Nb(CH$_{3}$O)Cl$_{4}$ + CH$_{3}$OH → Nb(CH$_{3}$O)$_{2}$Cl$_{3}$ + HCl (gas-phase protonolysis)
functional: ωB97X-D3(BJ)
r_Nb–O (new bond in product 1): 1.85 Å
Nb-O Mayer BO (bond formed, product 1): 1.08
net atomic charge of Nb in the first product by Hirshfeld partitioning: 0.82 e
newly formed H–Cl bond distance in product 2: 1.28 Å
second-product Mayer bond order for the newly created H–Cl bond: 0.99

gas-phase protolysis NbH3Cp2 + HCOOH → NbH2(HCOO)Cp2 + H2
functional: ωB97X-D3(BJ)
r_Nb–O (new bond in product 1): 2.16 Å
Nb-O Mayer BO (bond formed, product 1): 0.65
net atomic charge of Nb in the first product by Hirshfeld partitioning: 0.56 e
newly formed H–H bond length in the second product: 0.76 Å
H–H Mayer bond order (newly formed bond, second product): 1.00